Calculated properties

With r2SCAN, we obtain for C in a substitutional position at the Σ5 (210)[001] symmetric tilt grain boundary of diamond-type Si (substituting at Si site lying 3.6 Å from the boundary plane, total charge 0, one solute atom per 0.99 nm²) (remark: not checked against measurements) an energy of the segregated solute minus that of the solute on a substitutional site in bulk Si of 0.11 eV.